Simulation summary

Compound	Symmetry	Method	Net moment [μB/atom]
cinnabar-type mercury(II) telluride	-	rev-vdW-DF2	0.00
Ca₂BN₂Cl	Pnma	DFT-r2SCAN	0.00